- AlGaN2 (#8): MS2 (remark: doubtful: it includes the strain energy of another functional's geometry) ΔE_mix vs. P63mc GaN and P63mc AlN -3.059 meV/atom